Computed values

Within r2SCAN meta-GGA, tetragonal Pt5HfGe in P4/mmm is found to have an average Bader volume of Hf of 11.3 Å³, an average Bader volume of Pt of 18.3 Å³ and an average Bader volume of Ge of 11.3 Å³.

tetragonal Cu3Ba2LiSb4 in P-4m2 was studied in r2SCAN meta-GGA, where its average Bader volume of Li equals 3.7 Å³, its average Bader volume of Ba equals 26.6 Å³, its average Bader volume of Cu equals 17.2 Å³ and its average Bader volume of Sb equals 33.3 Å³.